crystal & space group & case & functional & remark & result \\
\hline
Y2RhCoC & P4/mmm & neutral Co vacancy, 30-atom cell & r²SCAN+rVV10 & - & density of states within about 0.4 eV of the Fermi level 0.594 states/eV per atom \\
PuSF & No. 129 & - & BEEF-vdW & doubtful & density of states within about 0.4 eV of the Fermi level 1.349 states/eV per atom; spin polarisation near the Fermi level 100 % \\
PdPtF5 & No. 15 & Ir on the Pt site, 1 out of 4 & DFT (PBEsol) & doubtful: the cells may be in different spin or electronic states, so their differences needn't come from the stated change & density of states within about 0.4 eV of the Fermi level 0.414 states/eV per atom \\
CuAgZr & No. 187 & neutral Zr antisite on the Ag site, supercell size: 36 atoms & GAM & - & density of states within about 0.4 eV of the Fermi level 0.729 states/eV per atom \\
RuNiPt4 & Amm2 & - & DFT (PBEsol) & - & density of states within about 0.4 eV of the Fermi level 1.605 states/eV per atom; spin polarisation near the Fermi level -14.42 %; largest spin moment on one atom 0.689 μB; energy of mixing from RuNi5 and RuPt5 in the Amm2 structure -36.55 meV/atom \\
NiCu & Pnma & - & r2SCAN meta-GGA & - & density of states within about 0.4 eV of the Fermi level 0.830 states/eV per atom; spin polarisation near the Fermi level -60.01 %; largest spin moment on one atom 0.632 μB \\
HfCo4Ag & F-43m & - & r²SCAN-L & - & density of states within about 0.4 eV of the Fermi level 1.068 states/eV per atom; spin polarisation near the Fermi level -62.06 %; largest spin moment on one atom 1.429 μB \\
Al2Ir3Ta & No. 123 & neutral vacant Ta site, supercell size: 24 atoms & DFT-LDA & - & density of states within about 0.4 eV of the Fermi level 0.404 states/eV per atom \\
Ga2CuSc2 & No. 12 & neutral Cu antisite on the Sc site (10-fold site), supercell size: 30 atoms & HSEsol & - & density of states within about 0.4 eV of the Fermi level 0.399 states/eV per atom \\
ZrHf4C4N & No. 160 & Sn on the Zr site, 1 out of 4 & DFT (PBEsol) & - & density of states within about 0.4 eV of the Fermi level 0.172 states/eV per atom \\
InPt5 & No. 189 & Co on the Pt site (next to 3 In and 9 Pt), 20% Co-doped & PBEsol+SOC & - & density of states within about 0.4 eV of the Fermi level 1.057 states/eV per atom; net spin moment of the cell 2.118 μB; largest spin moment on one atom 1.779 μB; largest orbital moment on one atom, in size 0.053 μB \\
WMoRuRh & Pmmm & neutral Mo-on-Rh antisite, 32-atom cell & DFT (PBEsol) & - & density of states within about 0.4 eV of the Fermi level 0.822 states/eV per atom \\
Ni5FeMnCr & No. 71 & - & DFT (PBEsol) & doubtful & density of states within about 0.4 eV of the Fermi level 0.892 states/eV per atom; spin polarisation near the Fermi level -26.68 %; shear modulus (Hill average) 110.7 GPa; Young's modulus (Hill average) 281.8 GPa; highest zone-centre vibration of the computed cell 309.8 cm⁻¹; largest spin moment on one atom 2.853 μB \\
PtY2 & No. 62 & - & AM05 & - & density of states within about 0.4 eV of the Fermi level 0.948 states/eV per atom \\
TaMo2TiSi4 & No. 25 & - & BLYP & - & density of states within about 0.4 eV of the Fermi level 0.496 states/eV per atom \\
RhAg2Cl6 & No. 148 & - & rMS-RPBEl & - & density of states within about 0.4 eV of the Fermi level 0.906 states/eV per atom \\
PdLa2Si3 & No. 191 & Pb on the Si site, 1 out of 12 & DFT (PBEsol) & - & density of states within about 0.4 eV of the Fermi level 0.448 states/eV per atom \\
CoFeMn2N4 & No. 82 & Cd on the Co site, 1 out of 4 & HISS & - & density of states within about 0.4 eV of the Fermi level 0.196 states/eV per atom \\
Ga6Fe6Hf & No. 71 & neutral vacant Ga site (site 1 of 3), supercell size: 26 atoms & HSE06 hybrid DFT & - & density of states within about 0.4 eV of the Fermi level 0.326 states/eV per atom; spin polarisation near the Fermi level -11.14 %; net spin moment of the cell 29.67 μB; largest spin moment on one atom 2.903 μB \\
Re2Mo3S10 & No. 8 & neutral vacant Mo site (site 2 of 3), supercell size: 30 atoms & rVV10 & doubtful: the average over energy may be far from the value at the Fermi level itself, and can even change the other way & density of states within about 0.4 eV of the Fermi level 0.209 states/eV per atom \\
Al2Au2Y & No. 139 & neutral interstitial O atom, supercell size: 25 atoms & DFT (PBEsol) & - & density of states within about 0.4 eV of the Fermi level 0.458 states/eV per atom \\
PbSi3 & No. 115 & In on the Pb site, 1 out of 8 & DFT (PBEsol) & - & density of states within about 0.4 eV of the Fermi level 0.196 states/eV per atom \\
AuCo2Si4 & No. 166 & Cd on the Au site, 1 out of 4 & r²SCAN+SOC & - & density of states within about 0.4 eV of the Fermi level 0.356 states/eV per atom \\
La4Ni3Sb8 & Fmm2 & - & r²SCAN+SOC & - & density of states within about 0.4 eV of the Fermi level 0.553 states/eV per atom \\